Calculated properties

When a single Ru adatom on bare TaC(100) is calculated with r2SCAN+rVV10, the shortest adatom–C bond length at the saddle point of the hop with the lowest activation energy is 2.00 Å, the zTS − z_top(clean) for the lowest-barrier hop is 1.62 Å, the Bader charge at the saddle point of the lowest-barrier hop is -0.24 e and the magnitude of the adatom's Hirshfeld spin moment at the transition state of the lowest-barrier hop is 0.00 μ_B.
When a lone oxygen adatom on the graphene surface is calculated with r2SCAN+rVV10, the minimum adatom–C distance in the ground-state adsorption geometry is 1.45 Å, the adsorption height at the most stable site, measured from the clean surface's topmost atom is 1.65 Å, the net Bader charge at the lowest-energy adsorption site is -0.87 e and the adatom spin moment magnitude (Hirshfeld) at the preferred adsorption site is 0.00 μ_B.